First-principles data

Within HSE06, Mn₃Pt₂Ni₅ (space group Pmmm) is found to have a net magnetic moment μ of 1.74 μ_B/atom.

Within PET-MAD-S 1.6 (machine-learned potential), the (101) surface of Sc₅Au₄In (space group P4/mmm) (13.2 Å thick film) is found to have an E_surf of 1.53 J/m2.

A thin film exposing the (110) face of Co₄Ni (thickness ≈ 8 Å, indexed as {210} in the underlying cubic cell, Ru substituted for the outermost Co) was studied in r²SCAN, where its net magnetic moment μ equals 1.65 μ_B/atom.

Within r²SCAN+rVV10, sulfur-site selenium (SeS) in RaS₂ (space group C2/c) (1/16 substitution) (remark: doubtful: it includes the strain energy of another functional's geometry) is found to have a substitution energy E_sub of 0.26 eV.

Within GGA-PBEsol, MgY₄Te₅ (space group I4/m) is found to have a bulk modulus B of 62 GPa.

Within r²SCAN, tin-site bismuth (BiSn) in a sheet of HfMoSn₂Se₈ (1/6 substitution) is found to have a doped-site bond distance d_avg, averaged over the 6 nearest neighbours of 2.883 Å.

IrRhPt₄Al₈ (space group P2/m) was studied in PET-OMat-S (machine-learned potential), where its shear modulus (VRH average) equals 85.63 GPa, its isotropic Young's modulus in the Voigt–Reuss–Hill (VRH) scheme equals 218.6 GPa, its highest Gamma-point phonon wavenumber of the calculated cell equals 402.9 cm⁻¹, its excess enthalpy over a mechanical mixture of R3̄m RhPt₂Al₄ and R3̄m IrPt₂Al₄ equals 0.499 meV per atom, its Poisson's ratio ν_H in the Hill approximation equals 0.276 and its longitudinal wave speed c_L in a polycrystal equals 5.286 km/s.

Within r²SCAN, the (001) surface of Sn₂HgBi₂ (space group P1̄) (11.5 Å thick film) is found to have an electronic density of states near the Fermi level (within about 0.2 eV) of 0.468 states/eV per atom.

Within HISS, an atomically thin sheet of Hf₃ZrS₂Se₆ (space group Pm) (thickness of 2 layers) is found to have a m_e* of 0.40 m_0.

The (010) surface of La3Ag2Ga4 (space group C2/m) (9.2 Å film) was studied in r²SCAN, where its mean nearest-neighbour (NN) spacing equals 2.780 Å, its geometric slab thickness excluding atomic radii equals 7.021 Å and its minimum distance between any two atoms equals 2.535 Å.

Within HISS, P substituting for As in a sheet of SnAs (1 in 18) is found to have a calculated largest energy gap near the Fermi level of 2.047 eV and a calculated highest occupied to lowest unoccupied eigenvalue gap of 2.047 eV.

Within SCAN+rVV10, aluminum-site magnesium (MgAl) (next to 4 P) in Ga₃Al₂P₄Sb (space group Cm) (1/6 substitution) (remark: doubtful: it includes the strain energy of another functional's geometry) is found to have a substitution energy E_sub of 0.49 eV.

Co substituting for Ru in Ba3Ru2NiO9 (space group P-3m1) (1 in 4) was studied in LDA+U (remark: not the ground state; doubtful: the moment doesn't fit the electron count, so bands are partly filled on this k-mesh), where its total spin moment m_s of the cell equals 11.99 Bohr magnetons and its maximum spin magnetic moment on a single atom equals 2.709 Bohr magnetons.

Within r²SCAN, a neutral mercury vacancy (VHg) in MgHgTe₂ (space group P4̄m2) (32-atom host supercell, chemical potentials taken from the elemental phases) (remark: doubtful) is found to have a ΔE_f of 2.20 eV.

Within HSE06, a sheet of ZrSnTeS3 is found to have a calculated highest occupied to lowest unoccupied eigenvalue gap of 0.000 eV.

Lu substituting for Y in YScSb2 (space group R-3m) (1 in 7) was studied in HSE06, where its electronic density of states near the Fermi level (within about 0.4 eV) equals 0.115 states/eV per atom.